First-principles data

Crystal  Symmetry  System  Theory  Remark  Result  experimental value
ScTlS2  P63/mmc, no. 194  (10-10)-plane biaxial strain: +2.4%, cell clamped out of plane  TPSS  -  hole effective mass mh* harmonically averaged over directions 0.365 m0; strain-induced change in total energy 9.278 meV/atom; half-trace of the in-plane stress tensor (compression negative) 2.796 GPa  -
InGaAlP3  P3m1, no. 156  -  rSCAN  -  hole effective mass mh* harmonically averaged over directions 0.271 m0  -
Ba4Zr3SnO12  Im-3m, no. 229  -  LDA  doubtful  hole effective mass mh* harmonically averaged over directions 1.123 m0  -
B12GeC2  Cm, no. 8  -2.4% axial strain in the [001] direction  GLLB-SC  -  hole effective mass mh* harmonically averaged over directions 0.673 m0  -
Sn3GeSe8  P2/m  -  r²SCAN+D3(BJ)  doubtful: the gap is so narrow that the bands may be inverted  hole effective mass mh* harmonically averaged over directions 0.512 m0  -
cubic K2SnBr6  Fm-3m  +1.6% biaxial strain in the (001) plane  PBEsol  doubtful  hole effective mass mh* harmonically averaged over directions 1.030 m0  -
Ba2CaHf3O9  Cmmm, no. 65  -  LDA  doubtful  hole effective mass mh* harmonically averaged over directions 1.196 m0  -
Ti2SiGeN4O2  P1  -  r²SCAN+rVV10  -  hole effective mass mh* harmonically averaged over directions 1.820 m0  -
Cs3AuS  P63/mmc, no. 194  -  r2SCAN  -  hole effective mass mh* harmonically averaged over directions 3.538 m0  -
ordered PbS0.5Se0.5  Pmm2, no. 25  -  PBE  doubtful  hole effective mass mh* harmonically averaged over directions 0.130 m0  -
ordered Cd0.25Zn0.75O  Cm, no. 8  (100)-plane biaxial strain: +2%, cell clamped out of plane  PBEsol  doubtful: the gap is so narrow that the bands may be inverted  hole effective mass mh* harmonically averaged over directions 0.195 m0  -
HfTiO4  Pnc2  +2.4% biaxial strain in the (001) plane  PBEsol  -  hole effective mass mh* harmonically averaged over directions 1.450 m0; strain-induced change in total energy 14.35 meV/atom; half-trace of the in-plane stress tensor (compression negative) 8.545 GPa  -
TaNbO5  Pm  -  PBEsol  doubtful  hole effective mass mh* harmonically averaged over directions 2.156 m0  -
Ca3GeSe4  Pm-3m, no. 221  -  PBE  -  hole effective mass mh* harmonically averaged over directions 0.089 m0  -
YBiIn2O6  P-3m1, no. 164  biaxially strained by +4.5% in the (0001) plane  PBE  -  hole effective mass mh* harmonically averaged over directions 1.989 m0  -
HfZrO4  I41/a  +1% biaxial strain in the (001) plane  PBE  doubtful  hole effective mass mh* harmonically averaged over directions 1.529 m0  -
alpha-vanadia  -  -  r2SCAN  -  hole effective mass mh* harmonically averaged over directions 2.531 m0  -
CdMnTe2  P3m1, no. 156  -  PBE  not the ground state  hole effective mass mh* harmonically averaged over directions 0.190 m0; largest atomic spin magnetic moment 4.305 μ_B  -
zinc-blende CdSe  F-43m  +2% biaxial strain in the (001) plane, other dimensions held  PBEsol  -  hole effective mass mh* harmonically averaged over directions 0.102 m0; strain-induced change in total energy 7.111 meV/atom; half-trace of the in-plane stress tensor (compression negative) 2.034 GPa  unstrained CdSe (P63mc): hole mass = 0.6 m_e (density-of-states)
LuScO3  P3m1  -  PBE  -  hole effective mass mh* harmonically averaged over directions 0.805 m0  -
ordered Cd0.5Zn0.5Se  P-3m1, no. 164  -  r²SCAN+rVV10  -  hole effective mass mh* harmonically averaged over directions 0.810 m0  -
ordered AlSe0.25S0.75  P3m1, no. 156  -  LDA  -  hole effective mass mh* harmonically averaged over directions 0.510 m0  -
MgInAlO4  Imma, no. 74  (001)-plane biaxial strain: -2.25%, cell clamped out of plane  PBEsol  -  hole effective mass mh* harmonically averaged over directions 1.401 m0; strain-induced change in total energy 13.38 meV/atom; half-trace of the in-plane stress tensor (compression negative) -8.480 GPa  -
Tl3SbTe3  R3m, no. 160  -  PBE  -  hole effective mass mh* harmonically averaged over directions 0.779 m0  -